DFT results

Formula & System & Method & Remark & Vertical ionization energy [eV] & Adiabatic ionization energy [eV] & Vertical electron affinity [eV] & Adiabatic electron affinity (the anion is rearranged) [eV] & Anion vertical detachment energy (the anion is rearranged) [eV] \\
\hline
gaseous Ru(vtms)(CO)3 & name: tricarbonyl(vinyltrimethylsilane)ruthenium & B2GP-PLYP-D3(BJ)//ωB97X-D3(BJ) & not checked against measurements & 7.98 & 7.30 & 0.50 & 1.87 & 2.51 \\